DFT results

We ran DFT-r2SCAN on the (112) surface of LaRh2Ga2 (P4/nmm) and found that its work function is 3.84 eV.